Calculated properties

compound & symmetry & system & functional & cell spin magnetic moment [Bohr magnetons] & max. atomic spin moment m_s [Bohr magnetons] \\
\hline
Mo2Se2Te4V & P3m1, #156 & Sb substituting for Se (site 1 of 2), 1 in 8 & rVV10 & 2.985 & 1.205 \\